| compound | case | theory | remark | ΔE$_{rem}$ (minimum over sites found, any ligands supplied by the surface) [eV] |
|---|---|---|---|---|
| HCl-adsorbed InP(110) (surface density 8.2 HCl nm⁻², no preadsorbed species) | removal of one surface atom as InCl(g), surface unit cell of 1.47 nm² | rev-vdW-DF2//r2SCAN+rVV10 | not checked against measurements; a rebuilt layer, which a real surface needn't reach; an upper bound | 2.50 |
| H adsorbed on clean Nb(110), coverage 6.5 nm⁻² | removal of one surface atom as Nb(g), surface unit cell of 0.92 nm² | rev-vdW-DF2//r2SCAN+rVV10 | not checked against measurements; an upper bound | 8.74 |
| fluorinated monoclinic HfO$_2$ (001) slab, 7.6 bridging F per nm², 2.8 O per nm² replaced by 2 F each | removal of one surface atom as HfF4(g), surface unit cell of 1.05 nm² | r2SCAN+rVV10 | not checked against measurements; a rebuilt layer, which a real surface needn't reach; an upper bound; the starting surface has a lower form | 5.04 |
| surface formed by adsorbing HBr on bare rutile SnO$_2$(110) at an areal density of 3.1 nm⁻² | removal of one surface atom as H2O(g), surface unit cell of 1.29 nm² | HSE06//r2SCAN+rVV10 | not checked against measurements; an upper bound; sensitive to the slab's thickness | 2.06 |
| N adsorbed on clean Mo(211), coverage 16.5 nm⁻² | removal of one surface atom as Mo(g), surface unit cell of 0.97 nm² | rev-vdW-DF2//r2SCAN+rVV10 | not checked against measurements; a rebuilt layer, which a real surface needn't reach; an upper bound; its electronic state is in doubt; r2SCAN+rVV10's magnetism here may be an artefact | 7.54 |
| hexagonal 4H-SiC(11$\bar{2}$0), initially bare, with O adsorbed at 22.4 per nm² | removal of one surface atom as Si(g), surface unit cell of 1.07 nm² | r2SCAN+rVV10 | not checked against measurements; a lower structure may exist; a rebuilt layer, which a real surface needn't reach; an upper bound | 10.70 |
| H adsorbed on clean ZrN(100), coverage 19.1 nm⁻² | removal of one surface atom as NH3(g), surface unit cell of 0.84 nm² | RPBE//r2SCAN+rVV10 | not checked against measurements; a rebuilt layer, which a real surface needn't reach; an upper bound | 0.92 |
| F adsorbed on clean Rh(100), coverage 20.9 nm⁻² | removal of one surface atom as RhF3(g), surface unit cell of 1.15 nm² | RPBE//r2SCAN+rVV10 | not checked against measurements; a rebuilt layer, which a real surface needn't reach; an upper bound; its electronic state is in doubt; r2SCAN+rVV10's magnetism here may be an artefact | 1.99 |
| (10$\bar{1}$0) face of beta-Si$_3$N$_4$, initially unpassivated, after 3.0 N per square nanometer are each substituted with 3 Br | removal of one surface atom as SiBr4(g), surface unit cell of 1.32 nm² | r2SCAN+rVV10 | not checked against measurements; a rebuilt layer, which a real surface needn't reach; an upper bound; this coverage is unstable against its neighbours, or a lower structure was missed | 5.92 |
| F adsorbed on clean Au(100), coverage 3.0 nm⁻² | removal of one surface atom as AuF(g), surface unit cell of 1.34 nm² | RPBE//r2SCAN+rVV10 | not checked against measurements; an upper bound | 2.25 |
| germanium (100) surface, initially bare with p(2×2) buckled dimers, with 7.8 × 10¹⁴ Cl atoms/cm² adsorbed | removal of one surface atom as GeCl3(g), surface unit cell of 1.28 nm² | rev-vdW-DF2//r2SCAN+rVV10 | not checked against measurements; a rebuilt layer, which a real surface needn't reach; an upper bound | 1.93 |
| I adsorbed on clean TiN(100), coverage 8.4 nm⁻² | removal of one surface atom as TiI4(g), surface unit cell of 0.71 nm² | RPBE//r2SCAN+rVV10 | not checked against measurements; an upper bound | -0.22 |